{"compound": "aluminum substituting for nickel at the Σ9 (221)[1-10] symmetric tilt grain boundary in CsCl-type NiAl", "system": "occupying an Ni lattice site 1.3 Å away from the interface plane, one antisite in 0.74 nm²", "method": "r2SCAN meta-GGA", "remark": "not checked against measurements", "ΔE_seg from a substitutional site in bulk NiAl (negative = attractive) [eV]": -1.17}